Computed values

Calculations on SiH$_3$OH(ads) → SiH$_2$OH(ads) + H(ads) on the Mo(111) surface with rev-vdW-DF2 (remark: not checked against measurements) yield a reaction energy E$_{rxn}$, non-interacting separate adsorbates of -1.52 eV.
With optB88-vdW//rev-vdW-DF2, we obtain for the reaction NH2N* → NHN* + H* on Ru(10-15) (remark: not checked against measurements) a reaction energy E$_{rxn}$, non-interacting separate adsorbates of -0.81 eV.